PBEsol run on VAlNaO4 (I-4, No. 82) finished: density of states within about 0.2 eV of the Fermi energy = 0.657 states/eV per atom, spin polarization ratio near the Fermi energy = 100 %, maximum spin magnetic moment on a single atom = 0.770 Bohr magnetons
MS0 run on Mg4IrCu3 (P4/mmm) finished: density of states within about 0.2 eV of the Fermi energy = 0.384 states/eV per atom
PBEsol run on GaAuYMg (F-43m, No. 216) finished: density of states within about 0.2 eV of the Fermi energy = 0.309 states/eV per atom, mean Fermi speed = 8.847 10⁵ m/s, shear modulus (VRH average) = 29.20 GPa, VRH-averaged elastic modulus E = 78.22 GPa, C11 = 105.0 GPa, C12 = 69.14 GPa
LAK run on B2 RuTi, shear strain of +6.75% between the [001] and [110] directions finished: density of states within about 0.2 eV of the Fermi energy = 0.210 states/eV per atom, mean Fermi speed = 7.027 10⁵ m/s, strain energy per atom = 20.10 meV/atom, shear stress = 6.533 GPa
r²SCAN run on NbScC2 (R-3m, No. 166) finished: density of states within about 0.2 eV of the Fermi energy = 0.138 states/eV per atom, orientationally averaged unscreened plasma frequency = 3.411 eV, unscreened plasma energy in the basal plane = 3.474 eV, unscreened plasma frequency along c = 3.282 eV, (ρλ)_avg over directions = 27.64 10⁻¹⁶ Ω m², basal-plane ρλ = 26.69 10⁻¹⁶ Ω m²
LDA run on CuNi2Pt3 (P4/mmm, No. 123) finished: density of states within about 0.2 eV of the Fermi energy = 1.456 states/eV per atom, spin polarization ratio near the Fermi energy = -16.48 %, maximum spin magnetic moment on a single atom = 0.474 Bohr magnetons
HSE06 run on SrRh3Ga2 (P6/mmm) (remark: doubtful) finished: density of states within about 0.2 eV of the Fermi energy = 0.347 states/eV per atom
r2SCAN+rVV10 run on Ni2YCa (P4/mmm, No. 123) finished: density of states within about 0.2 eV of the Fermi energy = 0.548 states/eV per atom, mean Fermi speed = 5.078 10⁵ m/s